Computed values

pyrochlore Dy2Ti2O7 by r2SCAN0 (remark: 4f levels left out) -> computed energy gap 5.66 eV
barium zinc antimonide (Ba3Zn2Sb4) (space group #12), (11-2) facet by r2SCAN+rVV10 -> surface energy σ 0.56 J m⁻²
Mg2HgSeS2 (space group #36) by r2SCAN meta-GGA -> ε_elec from r2SCAN 5.09
Tb5As4S(310) surface (space group #87) by r2SCAN meta-GGA -> E_vac − EF 3.39 eV
Re-Ni compound ReNi2 (space group #71), (110) facet, no spin by r2SCAN meta-GGA -> surface energy σ 2.55 J m⁻²
Fe-Co compound Fe11Co5 (space group #123) by r2SCAN meta-GGA -> maximum local magnetic moment 2.92 μB, net magnetization 2.47 T, magnitude of the spin polarization at the Fermi level 33 %
indium sulfide (InS) (space group #156) by an independent-particle absorption spectrum (r2SCAN, shifted to HSE06's gap) -> computed absorption onset relative to the band gap 1.18 eV, Δn(589 nm) 0.079, refractive index at 589 nm 3.37
AgTa2Te4 (space group Pm), (001) surface by r2SCAN+rVV10 -> surface energy σ 0.53 J m⁻²